{"formula": "MgCd3Zn4O8", "sg": "P3m1, No. 156", "case": "neutral O vacancy defect (Vac_O) (next to 3 Cd and 1 Zn), 32-atom simulation cell", "xc": "PBEsol", "mean outward shift of the defect site's first shell of neighbours [Å]": -0.252, "largest shift of a host atom [Å]": 0.308}
{"formula": "tantalum nitride (TaN)", "case": "film with its surfaces parallel to the (11-20) planes, with a thickness of about 7 Å", "xc": "HSE06", "remark": "doubtful: this k-mesh is coarse for a metal", "work function [eV]": 4.5}
{"formula": "(0 1 0) WMoGe2Si2 surface", "sg": "Cm, No. 8", "case": "4.9 Å thick film", "xc": "PBE", "density of states within about 0.2 eV of the Fermi level [states/eV per atom]": 0.678}
{"formula": "aluminum nitride (AlN)", "case": "(10-10)-oriented surface, 10.8 Å thick film", "xc": "LDA", "calculated band gap [eV]": 2.9, "experiment": "bulk AlN (wurtzite, P63mc): band gap = 6.28 eV (300 K)"}
{"formula": "WSSe", "sg": "P3m1, No. 156", "case": "Se-site Cl (Cl_Se) (site 1 of 4), substituted fraction x = 1/12", "xc": "PET-OMat-S+D3(BJ) (machine-learned potential)", "substitution energy [eV]": 0.3}
{"formula": "Hf2ZrW3N6", "sg": "P3", "xc": "LDA", "remark": "doubtful: it includes the strain energy of another functional's geometry", "energy of mixing from HfWN2 and ZrWN2 in the P-6 structure [meV/atom]": 3.613}
{"formula": "(0 1 0) GeSiO4 surface", "sg": "Pc, No. 7", "case": "10.2 Å thick film", "xc": "PBEsol", "calculated smallest direct gap [eV]": 3.675}
{"formula": "PtNi5", "sg": "Cmmm", "case": "(100) surface, 7.2 Å film", "xc": "PBE", "mean distance to the nearest neighbour [Å]": 2.455, "distance between the film's outermost nuclei [Å]": 5.460, "shortest distance between two atoms [Å]": 2.416}